Calculated properties

With r²SCAN, we obtain for Te substituting for S (site 2 of 2) in La8As3PS4 (R-3m) (1 in 8) a density of electronic states g(E) within roughly 0.4 eV on either side of the Fermi level of 0.390 states/eV per atom.

With r²SCAN, we obtain for the neutral point defect Vac_Sn in Co3BSn (Pm-3m, cubic) (35-atom simulation cell) a density of electronic states g(E) within roughly 0.4 eV on either side of the Fermi level of 0.507 states/eV per atom, a spin polarization ratio near the Fermi energy of -16.49 %, a total spin magnetic moment of the cell of 17.82 Bohr magnetons and a maximum local spin moment of 1.028 Bohr magnetons.

Calculations on the point defect Au_Pd (next to 6 Ag, 2 In and 3 Ni) in In2AgNiPd (P3m1, trigonal) (1/6 substitution) with WC yield a density of electronic states g(E) within roughly 0.4 eV on either side of the Fermi level of 0.496 states/eV per atom.

Calculations on the point defect Ge_As in Cu3AsS2Se2 (Fmm2, orthorhombic) (1/4 substitution) with LDA yield a density of electronic states g(E) within roughly 0.4 eV on either side of the Fermi level of 0.368 states/eV per atom.

Calculations on the neutral point defect In_i in InAu2Ba (R-3m, rhombohedral) (32-atom simulation cell) with MS1 yield a density of electronic states g(E) within roughly 0.4 eV on either side of the Fermi level of 0.524 states/eV per atom.

With HSE06, we obtain for the point defect Ag_Au (site 5 of 7) in Sn6CuAu7Pd2 (Pm, monoclinic) (dopant: Ag, 7.14%) (remark: doubtful: the cells may differ in a second way, such as a distortion that only some of them made, so their differences needn't come from the stated change) a density of electronic states g(E) within roughly 0.4 eV on either side of the Fermi level of 0.278 states/eV per atom.

Calculations on the neutral point defect Vac_S (next to 2 Ti and 1 W) in MoTiW2S8 (Pmm2, orthorhombic) (24-atom simulation cell) with r2SCAN+SOC (remark: doubtful: the average over energy may be far from the value at the Fermi level itself, and can even change the other way) yield a density of electronic states g(E) within roughly 0.4 eV on either side of the Fermi level of 0.155 states/eV per atom.

Calculations on Y5Hf3As8 (R-3m) with TM yield a density of electronic states g(E) within roughly 0.4 eV on either side of the Fermi level of 0.311 states/eV per atom.